Simulation summary

According to r2SCAN, Ba2CaZn3Ge4 (space group P-4m2) has a spectral position of the reflectivity minimum of 520 nm and a R_min at the reflectivity dip of 44 %. At the r2SCAN level, orthorhombic Hf-Ag-In compound HfAgIn (space group No. 63) shows a spectral position of the reflectivity minimum of 720 nm and a R_min at the reflectivity dip of 52 %.